DFT results

| Crystal | Functional | Remark | Result |
|---|---|---|---|
| interface between Cu (111) and BAs (110) | r²SCAN+rVV10 | this method failed its lab check | interfacial work of separation 2.11 J/m2; work of adhesion (capped at twice the metal surface energy) 2.11 J/m2; wetting angle θ 82 degrees |
| SiGe (110) contacted by Nb | r2SCAN meta-GGA | - | energy per unit interface area 0.11 J/m2 |
| P42/mnm V8N(100) on P63/mmc PdTe(10-10) | r²SCAN+rVV10 | - | interfacial work of separation 3.04 J/m2; shortest film–substrate distance 2.59 Å; ΔΦ (film relative to the substrate) 0.06 eV |
| 4H-SiC channel with an a-Al$_{0.9}$Si$_{0.1}$O$_{1.33}$N$_{0.15}$ dielectric | r²SCAN with hybrid band edges | a learned potential made the glass; this method failed a lab check: barrier for electrons | electron barrier height 1.03 eV |